Calculated properties

Q: What does HISS+SOC give for the Cs2 S1 Te2 Zn2 (1 1 0) surface (C2/m) (4.1 Å film)?
A: The electron affinity (EA) is 1.28 eV.

Task: estimate the r²SCAN+SOC result for the palladium(II) selenide (1 0 1) surface (P42/mmc) (6.3 Å film).
Answer: electron affinity (EA) 4.87 eV

Q: What does PBEsol give for the (010) surface of La3NPBi (P21/m) (8.6 Å film)?
A: The electron affinity (EA) is 2.46 eV.

Q: What does MS0 give for the (010) surface of MgHg2SeTe2 (Cm) (6.8 Å film)?
A: The electron affinity (EA) is 3.92 eV.